Calculated properties

a-InGaZnO4 with OH coverage of 6.9 nm⁻², In atom (in C10H14InO4; bonded to 4 O, and to 2 O of the surface) of the adsorbed product of the step O-H* + In(acac)3 → O-In(acac)2* + Hacac, coverage 0.86 per nm² / r2SCAN ΔSCF on r2SCAN+rVV10 geometries (remark: its lab check passed, but had no case like this; one small patch, and a learned potential made the glass; the surface is metastable, as it has a lower form; the product may have lower forms) / core-level In 3d5/2 binding-energy shift (relative to the substrate's own line): 0.52 eV / initial-state part of the In 3d5/2 shift (relative to the substrate's own line): 0.12 eV / final-state (screening) part of the In 3d5/2 shift (relative to the substrate's own line): 0.40 eV